crystal  case  method  remark  O K-edge absorption onset at a cross section of 0.25 Mb [eV]  centre of gravity of the oxygen K-edge X-ray absorption spectrum over 528–548 eV [eV]  E_peak (O K-edge XAS, peak 1 of 2) [eV]  O K-edge NEXAFS peak energy (2nd peak out of 2) [eV]
a-InGaZnO (In:Ga:Zn = 1:1:4)  O atom (of a hydroxyl; neighbours Zn at 2.00 Å (which has 4 O), Zn at 2.03 Å (4 O), Zn at 2.08 Å (6 O); H at 1.002 Å; 1.0 Å from the defect) at interstitial H (charge +1; as a hydroxyl; nearest metals Zn at 2.4 Å, Zn at 2.4 Å, Zn at 2.5 Å, Zn at 2.7 Å and Zn at 2.8 Å), broadened by 1 eV, energy scale aligned to the experimental peak of ZnO  LAK with a full core hole on r2SCAN geometries  such values missed their lab check; a learned potential made the glass  533.57  539.69  539.3  546.0